Formula  System  Functional  Result
reactant complex (RC) for the ligand-exchange reaction AlH(CH₃)₂ + Al(C₂H₅)₃ → Al(C₂H₅)(CH₃)₂ + AlH(C₂H₅)₂ in the gas phase  in the singlet electronic state  ωB97X-D3(BJ)  d(Al–H) for the bond broken by the reaction 1.59 Å; Al-H Mayer bond order (bond broken by the reaction) 0.99; d(Al–C) for the bond broken by the reaction 2.15 Å; Al-C Mayer bond order (bond broken by the reaction) 0.54; Al-C bond distance (bond that forms during the reaction) 2.13 Å; Al-C Mayer bond order (bond formed by the reaction) 0.56
gaseous AlH2I⁺  doublet, cation of: dihydridoiodoaluminium  ωB97X-D3(BJ)  distance from central Al to ligand H 1.554 Å; r(Al-I) 2.630 Å; angle H-Al-H 148 deg; angle subtended at Al by H and I 106 deg
gas-phase ligand-exchange reaction AlH(CH₃)₂ + SiH₂I₂ → Al(CH₃)₂I + SiH₃I  -  ωB97X-D3(BJ)  distance between the Al and H atoms of the reacting bond in the first reactant 1.59 Å; MBO(Al–H) for the reacting bond in the first reactant 0.94; q_Hirshfeld(Al) in the first reactant 0.55 e; internuclear distance of the reacting Si–I bond in the second reactant 2.41 Å; Mayer bond order in reactant 2 of the Si–I bond involved in the reaction 1.18; silicon partial charge in reactant 2 (Hirshfeld scheme) 0.24 e
gaseous AlH3(py)⁻  doublet, anion of: trihydrido(pyridine)aluminium  ωB97X-D3(BJ)  distance from central Al to ligand H 1.634 Å; r(Al-N) 1.919 Å; smallest H–Al–H bond angle 111 deg; largest ∠H–Al–H 114 deg; H-Al-N bond angle (min.) 105 deg; largest H–Al–N bond angle 109 deg